Compound & Symmetry & System & Method & Remark & Result & measured \\
\hline
LaIrZn$_{11}$ & P$\bar{1}$ & neutral Ir-on-Zn antisite defect (IrZn) (next to 10 Zn), relative to the pure elements, supercell of 26 atoms & DFT-r2SCAN & - & formation enthalpy -0.73 eV & - \\
KLaS$_2$ & R$\bar{3}$m & (11$\bar{2}$0) slab, 8.5 Å thick film & GW (G0W0 from r²SCAN) & - & calculated E$_g$^dir 4.872 eV & - \\
CrIr$_2$Rh & Ama2 & (010) slab, 9.3 Å thick film & DFT (LDA) & - & net magnetic moment μ 0.25 Bohr magnetons per atom & - \\
Ta$_3$Co$_5$ & Cmmm & - & HISS & - & density of states N(E) averaged over approximately E$_F$ ± 0.4 eV 0.334 states/eV per atom & - \\
La2WO6 & P21/c & neutral O vacancy (site 1 of 3), 36-atom cell, from the pure elements & DFT-r2SCAN & - & formation enthalpy 5.76 eV & - \\
LaNiCu2 & R3m & - & PET-OMat-S (machine-learned potential) & - & formation energy from the elements -0.22 eV atom⁻¹ & - \\
Hf3Zr4N7 & C2/m & - & DFT (LDA) & - & density of states N(E) averaged over approximately E$_F$ ± 0.4 eV 0.317 states/eV per atom & - \\
LaFI2 & P63/mmc & sheet, 1 layer & HSE06+D3 & - & cleavage energy 0.14 J/m2 & - \\
Ta4AuSiC2 & P-6m2 & (11-20) surface, 7.9 Å film & DFT-r2SCAN & - & average distance from each atom to its closest neighbor 2.263 angstrom; film thickness (nucleus to nucleus) 6.713 angstrom; minimum distance between any two atoms 2.067 angstrom & - \\
InS & - & Ge substituting for In in a sheet, 1 in 18 & DFT-PBEsol & - & calculated widest DOS gap near the Fermi level E$_F$ 1.425 eV; calculated HOMO-LUMO energy gap ΔE$_{HL}$ 0.000 eV & - \\
LaAu$_2$ZnGa & I$\bar{4}$m2 & - & DFT-r2SCAN & - & calculated energy band gap 0.00 eV & - \\
HfSnS$_4$ & C2/c & - & rVV10 & - & calculated energy band gap 0.44 eV & - \\
ordered Sr$_4$Te$_{1.5}$Se$_{1.5}$ & C2/m & - & DFT-r2SCAN & - & V/N 38.1 Å³/atom & - \\
Pb4Sn3S4Se3 & Cm & As substituting for S (site 3 of 4), 1 in 12 & DFT (LDA) & doubtful: it includes the strain energy of another functional's geometry & substitution energy E$_{sub}$ 1.48 eV & - \\
Ba$_8$SrPt$_4$ & P$\bar{1}$ & neutral vacancy on the Ba sublattice (VBa) (site 1 of 4), 26-atom host supercell & DFT-r2SCAN & - & average outward relaxation of the first-neighbor shell around the defect 0.149 angstrom; maximum host-atom displacement 0.233 angstrom & - \\
K$_4$MnCl$_6$ & Im$\bar{3}$m & substitutional Br impurity at the Cl site (BrCl), 1/18 substitution & DFT-HSE06 & - & calculated widest DOS gap near the Fermi level E$_F$ 4.449 eV; calculated HOMO-LUMO energy gap ΔE$_{HL}$ 4.449 eV; total spin magnetic moment of the cell 15 Bohr magnetons; maximum spin magnetic moment on a single atom 4.627 Bohr magnetons & - \\
rutile (TiO$_2$) & - & - & DD-RSH-CAM & - & calculated energy band gap 4.00 eV & band gap = 3.0 eV (rutile, direct) \\
AgBi$_3$O$_4$Br$_2$ & Amm2 & (110) slab, 3.9 Å thick film & vdW-DF2 & - & ionisation energy 6.28 eV & - \\
ScIrO$_4$ & P2$_1$/c & (001) slab, 10.6 Å thick film & HISS+SOC & - & ionisation energy 7.14 eV & - \\
AuCu$_4$Sn & F$\bar{4}$3m & neutral vacancy on the Au sublattice (VAu), 24-atom host supercell & DFT-r2SCAN & - & average outward relaxation of the first-neighbor shell around the defect -0.029 angstrom; maximum host-atom displacement 0.158 angstrom & - \\
Ru$_2$PtGa$_3$ & P4/mmm & - & DFT-HSE06 & - & density of states N(E) averaged over approximately E$_F$ ± 0.4 eV 0.253 states/eV per atom & - \\
K$_2$HfH$_2$F$_4$ & Amm2 & - & SevenNet-l3i5 (machine-learned potential) & - & bulk modulus K 44 GPa & - \\
La$_2$Pd$_4$InAl$_3$ & C222 & neutral vacancy on the Al sublattice (VAl) (5-fold site), relative to the pure elements, supercell of 30 atoms & DFT-HSE06 & doubtful: it includes the strain energy of another functional's geometry & formation enthalpy 1.87 eV & - \\
W$_2$Al & - & (11$\bar{2}$0)-oriented slab, thickness ≈ 13 Å, indexed as {110} in the underlying cubic cell & DFT-HSE06 & - & density of states N(E) averaged over approximately E$_F$ ± 0.2 eV 0.472 states/eV per atom & - \\